Computed values

compound	space group	functional	result
KNa2Ag2Br5	C2/m	r2SCAN+rVV10	quadrupole coupling size (Na) 0.256 MHz; highest NQR line (Na) 0.143 MHz; field gradient Vzz (Ag) 3.16 ×10²¹ V/m²; field gradient's asymmetry (Ag) 0.36
Li3Ni2SbO6	C2/m	r2SCAN+U	quadrupole coupling size (Sb) 33.4 MHz; highest NQR line (Sb) 9.08 MHz
Zr2Rh5Sb	Pbam	r2SCAN	quadrupole coupling size (Sb) 128 MHz; highest NQR line (Sb) 35.6 MHz
CaTi2S4	C2/m	r2SCAN	quadrupole coupling size (Ti) 19.9 MHz; highest NQR line (Ti) 4.26 MHz
BaSc3(BO3)4	R32	r2SCAN	quadrupole coupling size (Sc) 13.9 MHz; highest NQR line (Sc) 2.95 MHz
Sc4Ru2CuZn	R-3m	r2SCAN	quadrupole coupling size (Cu) 0.598 MHz; highest NQR line (Cu) 0.299 MHz; field gradient Vzz (Zn) -0.17 ×10²¹ V/m²; field gradient's asymmetry (Zn) 0.00; quadrupole coupling size (Zn) 0.495 MHz; highest NQR line (Zn) 0.148 MHz
CaZnSi2	Cmcm	r2SCAN	quadrupole coupling size (Zn) 6.73 MHz; highest NQR line (Zn) 1.97 MHz
BaH4I2O10·2H2O	C2/c	r2SCAN	quadrupole coupling size (I) 212 MHz; highest NQR line (I) 59.7 MHz
Ta2CoRh5	Pbam	r2SCAN	quadrupole coupling size (Co) 36.2 MHz; highest NQR line (Co) 7.35 MHz
Ba4GeP	I41/amd	r2SCAN	quadrupole coupling size (Ge) 1.63 MHz; highest NQR line (Ge) 0.272 MHz; field gradient Vzz (P) -0.11 ×10²¹ V/m²; field gradient's asymmetry (P) 0.00
Ti5GaGe3	P63/mcm	r2SCAN	quadrupole coupling size (Ga) 9.79 MHz; highest NQR line (Ga) 4.90 MHz
CaNb2O6	C2/m	r2SCAN	quadrupole coupling size (Nb) 32.6 MHz; highest NQR line (Nb) 5.23 MHz
Ca2Rh5B4	Fmmm	r2SCAN	quadrupole coupling size (B) 0.750 MHz; highest NQR line (B) 0.401 MHz
KNa2ThF8	I-4m2	r2SCAN	quadrupole coupling size (Th) 10.5 MHz; highest NQR line (Th) 3.16 MHz; field gradient Vzz (F) 4.53 ×10²¹ V/m²; field gradient's asymmetry (F) 0.59
Zr2FeNiSb2	I-42d	r2SCAN	quadrupole coupling size (Sb) 64.0 MHz; highest NQR line (Sb) 17.4 MHz
ZrTaAs	Pnma	r2SCAN	quadrupole coupling size (Ta) 1143 MHz; highest NQR line (Ta) 238 MHz; field gradient Vzz (As) 4.19 ×10²¹ V/m²; field gradient's asymmetry (As) 0.72; quadrupole coupling size (As) 31.5 MHz; highest NQR line (As) 17.1 MHz
ScHf2Zr3	P-62m	r2SCAN	quadrupole coupling size (Hf) 763 MHz; highest NQR line (Hf) 164 MHz; field gradient Vzz (Zr) 5.58 ×10²¹ V/m²; field gradient's asymmetry (Zr) 0.01; quadrupole coupling size (Zr) 23.7 MHz; highest NQR line (Zr) 7.12 MHz
ScZrPd4Ga2	P-6m2	r2SCAN	quadrupole coupling size (Zr) 23.2 MHz; highest NQR line (Zr) 6.96 MHz; field gradient Vzz (Ga) 10.5 ×10²¹ V/m²; field gradient's asymmetry (Ga) 0.00; quadrupole coupling size (Ga) 43.2 MHz; highest NQR line (Ga) 21.6 MHz
Ti6VSb2	P-62m	r2SCAN	quadrupole coupling size (Sb) 76.5 MHz; highest NQR line (Sb) 23.0 MHz
CaCoGe2	Cmcm	r2SCAN	quadrupole coupling size (Co) 30.8 MHz; highest NQR line (Co) 6.58 MHz; field gradient Vzz (Ge) 9.25 ×10²¹ V/m²; field gradient's asymmetry (Ge) 0.42; quadrupole coupling size (Ge) 43.8 MHz; highest NQR line (Ge) 7.20 MHz
Ba2CaB6O12	R-3	r2SCAN	quadrupole coupling size (Ca) 2.77 MHz; highest NQR line (Ca) 0.594 MHz; field gradient Vzz (B) 2.56 ×10²¹ V/m²; field gradient's asymmetry (B) 0.65; quadrupole coupling size (B) 2.51 MHz; highest NQR line (B) 1.34 MHz
CrTiIrO6	P42nm	r2SCAN+U	quadrupole coupling size (Ti) 13.6 MHz; highest NQR line (Ti) 2.90 MHz
Mg14NiZn	Amm2	r2SCAN	quadrupole coupling size (Zn) 2.28 MHz; highest NQR line (Zn) 0.644 MHz
Sc2GeTe	R-3m	r2SCAN	quadrupole coupling size (Ge) 0.757 MHz; highest NQR line (Ge) 0.126 MHz; field gradient Vzz (Te) 2.13 ×10²¹ V/m²; field gradient's asymmetry (Te) 0.00
BaZnAl2	R3m	r2SCAN	quadrupole coupling size (Zn) 11.0 MHz; highest NQR line (Zn) 3.30 MHz
Ca2Pt4InSn3	P-4m2	r2SCAN	quadrupole coupling size (In) 76.5 MHz; highest NQR line (In) 12.7 MHz
La3BeTiS7	P63	r2SCAN	quadrupole coupling size (Be) 0.0096 MHz; highest NQR line (Be) 0.0052 MHz; field gradient Vzz (Ti) -6.49 ×10²¹ V/m²; field gradient's asymmetry (Ti) 0.74; quadrupole coupling size (Ti) 38.7 MHz; highest NQR line (Ti) 7.82 MHz
C8H8BF2LiN2O4	P21/m	r2SCAN+rVV10	quadrupole coupling size (B) 0.331 MHz; highest NQR line (B) 0.168 MHz; field gradient Vzz (N) -7.19 ×10²¹ V/m²; field gradient's asymmetry (N) 0.04; quadrupole coupling size (N) 3.55 MHz; highest NQR line (N) 2.70 MHz
TiPdGe	P63mc	r2SCAN	quadrupole coupling size (Pd) 4.15 MHz; highest NQR line (Pd) 1.13 MHz; field gradient Vzz (Ge) 6.54 ×10²¹ V/m²; field gradient's asymmetry (Ge) 0.05; quadrupole coupling size (Ge) 31.0 MHz; highest NQR line (Ge) 5.16 MHz
Cs2ReBr2Cl4	I4/mmm	r2SCAN+rVV10	quadrupole coupling size (Re) 305 MHz; highest NQR line (Re) 91.6 MHz; field gradient Vzz (Br) 32.4 ×10²¹ V/m²; field gradient's asymmetry (Br) 0.00; quadrupole coupling size (Br) 242 MHz; highest NQR line (Br) 121 MHz
Mg2Hf3Zn2	Cmmm	r2SCAN	quadrupole coupling size (Zn) 4.45 MHz; highest NQR line (Zn) 1.33 MHz
NiCu2Al4	I4/mmm	r2SCAN	quadrupole coupling size (Cu) 11.6 MHz; highest NQR line (Cu) 6.28 MHz; field gradient Vzz (Al) 2.35 ×10²¹ V/m²; field gradient's asymmetry (Al) 0.34; quadrupole coupling size (Al) 8.33 MHz; highest NQR line (Al) 2.44 MHz